Crystal, Space group, Functional, Result
BaMgPF, P4/nmm, r2SCAN meta-GGA, bulk modulus 52 GPa
U2NiC2, I4/mmm, r2SCAN meta-GGA, largest atomic moment 1.09 μB; magnetisation 0.00 T; size of the spin polarisation at Fermi level 0.00 %; lead of parallel spins over the best other order -6 meV per magnetic atom